Calculated properties

crystal & space group & case & theory & remark & result \\
\hline
orthorhombic FrAuSe & Cmcm, orthorhombic & neutral Au$_{\mathrm{i}}$ center, 24-atom supercell, elemental reference states & DFT-r2SCAN & - & E$_{form}$ 1.71 eV \\
monoclinic Cs$_4$Pd$_2$TeSe$_3$ & Pm, monoclinic & - & r2SCAN+D3(BJ) & doubtful: the cell and its end members may not have kept one structure & alloy formation enthalpy from the Pbam parent compounds Cs$_2$PdTe$_2$ and Cs$_2$PdSe$_2$ 8.447 meV atom⁻¹ \\